Simulation summary

formula & symmetry & system & functional & E_form [eV] \\
\hline
orthorhombic InGa3AlN5 & #44 & neutral indium-site vacancy (V_In), 50-atom cell, chemical potentials of the pure elements & SevenNet-l3i5+D3(BJ) (machine-learned potential) & 5.48 \\